Simulation summary

optB88-vdW//rev-vdW-DF2 gives the elementary step (CH3)2NNH2* → CH3N(CH2)NH2* + H* on N(CH3)2-covered Mo(110) with 4.5 preadsorbed N(CH3)2 per nm² (1.12 nm² cell) (remark: the same calculation in rev-vdW-DF2 missed its lab check on clean surfaces' barriers; the barrier may be too high, as the path starts above the reactants' lowest state; the layer rearranges into a higher form than its reference, and a lower one may exist) a transition-state energy relative to the gas-phase reactant of 0.37 eV and a change in transition-state energy from the clean surface, with both energies relative to the gas of 1.59 eV.

RPBE//rev-vdW-DF2 predicts that the reaction Ru(cymene)(chd)* → Ru(cymene)* + chd* on Ru(0001) precovered with 10.1 H per nm² (1.59 nm² cell, chd: 1,3-cyclohexadiene, cymene: p-cymene) (remark: the layer rearranges into a higher form than its reference, and a lower one may exist; the search may have missed a lower arrangement of the layer; the path may rise further; any barrier to entering the layer is left out; only an estimate, as no saddle converged) has a transition-state energy relative to the gas-phase reactant of 2.58 eV.

RPBE//rev-vdW-DF2 gives the reaction Ir(EtCp)(chd)* → Ir(EtCp)* + chd* on Ir(111) precovered with 5.6 NH per nm² (1.61 nm² cell, chd: 1,3-cyclohexadiene) (remark: the surface itself rearranges; counts from the reactant's rearranged layer; the top may be too high, as its layer is in a higher form than the reactant's; the search may have missed a lower arrangement of the layer; DFT didn't follow the whole path) a transition-state energy relative to the gas-phase reactant of 3.08 eV.

RPBE//rev-vdW-DF2 predicts that the reaction Rh(Me-amd)(CO)2* → Rh(CO)2* + Me-amd* on Rh(111) precovered with 7.6 CO per nm² (1.57 nm² cell, Me-amd: N,N'-dimethylacetamidinate) (remark: any barrier to entering the layer is left out) has a transition-state energy relative to the gas-phase reactant of 1.49 eV.

optB88-vdW//rev-vdW-DF2 gives the surface reaction Si3H8* → SiH3SiHSiH3* + H* over MnP-structured RhSi(011), Si-terminated, axes b < a < c, with a preadsorbed F density of 10.1 per nm² (1.58 nm² cell) (remark: the same calculation in rev-vdW-DF2 missed its lab check on clean surfaces' barriers; the layer has a lower arrangement that the search missed; the surface itself rearranges; counts from the reactant's rearranged layer; the top may be too high, as its layer is in a higher form than the reactant's; may include a further rebuilding of the surface; any barrier to entering the layer is left out; DFT didn't follow the whole path) a transition-state energy relative to the gas-phase reactant of -0.79 eV.

r2SCAN+rVV10//rev-vdW-DF2 gives SiH3OC(CH3)(CHC(CH3)(O))* → acac* + SiH3* over NiSi(010), Ni/Si termination, axes b < a < c (acac: acetylacetonate) (remark: the same calculation in rev-vdW-DF2 missed its lab check) a transition-state energy relative to the gas-phase reactant of -2.85 eV.

RPBE//rev-vdW-DF2 gives decomposition of adsorbed SiCl3N(CH3)2 to adsorbed N(CH3)2 and adsorbed SiCl3 on Co/Si-terminated CoSi2(110) (remark: DFT didn't follow the whole path) a transition-state energy relative to the gas-phase reactant of 1.33 eV.